DFT results

* Co3Ni4Cu3 in P3m1, Fe substituting for Co (next to 6 Co and 6 Ni), 11.1% Fe: PBEsol density of states within about 0.4 eV of the Fermi level 0.930 states/eV per atom, spin polarisation near the Fermi level -44.98 %, net spin moment of the cell 21.05 μB, largest spin moment on one atom 2.588 μB
* Sr₂ZnTeO₆ in Fm3̄m: PBEsol density 6.186 g/cm³, mean distance to the nearest neighbour 2.107 Å, lattice constant a 7.929 Å, mean distance from Sr to its 12 nearest neighbours 2.804 Å
* double perovskite Ba₂ZnMoO₆ (110), 5.8 Å slab: PBE electron affinity 3.16 eV
* Sn2Ge2S5Se3 in Cm: SCAN (remark: doubtful: it includes the strain energy of another functional's geometry) formation energy -0.30 eV/atom